Simulation summary

We ran linear response in r2SCAN on Pd7InAs2 (I4/mmm, no. 139) and found that its r2SCAN e-ph coupling parameter λ (incl. SOC correction, if any) is 0.35.

When NaSbS2 (C2/m) is calculated with r2SCAN, the electronic part of the relative permittivity at the r²SCAN level is 17.01.

When the (118) surface of SrZnBi2 (I4/mmm) is calculated with r2SCAN, the surface energy σ is 0.50 J/m².

When Zn2GeS4 (I-4, no. 82) is calculated with a fit to the RPA's screening (on r2SCAN's bands), the screening wave vector is 1.28 Å⁻¹.

We ran linear response in r2SCAN on Sc2MgSi2 (P4/mbm) and found that its λ is 0.20.

We ran r2SCAN on Y3InN (Pm-3m, no. 221) and found that its vF (rms) is 4.61 10⁵ m/s, its plasma energy along the a direction is 3.13 eV, its plasma frequency along the b axis is 3.13 eV and its plasma frequency ωp along c is 3.13 eV.

When AuInAl (P4/nmm, no. 129) is calculated with r2SCAN, the average volume per atom is 20.6 Å³ per atom.

We ran a model fitted to full electron-phonon transport (PBEsol, on bands fitted to HSE06's, with spin-orbit coupling) on ZnBeSe2 (I-42d) and found that its highest direction-averaged hole power factor (PF), modeled by a fit to full matrix elements is 12 μW/(cm K²).

When ordered Ga0.75Al0.25P (I-42m, no. 121) is calculated with Boltzmann equation in the hybrid HSE06, the κC/(κP + κC) at 300 K (phonon BTE, HSE06) is 0.19 %, the κL anisotropy (max/min) at 300 K from the HSE06 phonon BTE is 1.01, the κL along the lowest-κL direction (HSE06, 300 K) is 58.0 W/m·K, the phonon ⟨Γ/ω⟩ at 300 K (HSE06, BTE) is 0.58 % and the direction-averaged lattice thermal conductivity κ_lat at 300 K from the HSE06 phonon BTE is 58.25 W/m·K.

When PbSb2O6-type calcium metaantimonate (P-31m, no. 162) is calculated with r2SCAN, the incompressibility is 110 GPa.

We ran r2SCAN on Zr2V2C3(201) (C2/m, no. 12) and found that its work function is 3.71 eV.

When Hg2NiTeO6 (R-3) is calculated with Boltzmann equation in r2SCAN+U, the off-diagonal share of the phonon thermal conductivity at 300 K in an r2SCAN+U BTE calculation is 7.81 % and the average phonon linewidth-to-frequency ratio at 300 K from the Boltzmann transport equation with r2SCAN+U is 3.07 %.